Computed values

When GaAlN2 [P-4m2] is calculated with G0W0+BSE, the refractive index at 589 nm with excitons is 2.287.
When the La-Hf-Ni compound LaHf$_2$Ni [P4/mmm] is calculated with r²SCAN, the volume is 21.4 Å³ per atom.
When the lithium strontium titanium oxide Li$_2$SrTiO$_4$ [I$\bar{4}$2m] is calculated with GGA-PBEsol, the lowest optical phonon at the zone centre (negative if imaginary) is 179.9 cm⁻¹, the mean electronic relative permittivity is 3.721, the long-wavelength refractive index (mean over directions) is 1.929 and the birefringence (extraordinary less ordinary index) is 0.028.
When wolframite-type scandium orthotantalate (+2% uniaxial strain along [100]) is calculated with r²SCAN (remark: without LO-TO splitting), the top optical phonon is 823 cm⁻¹.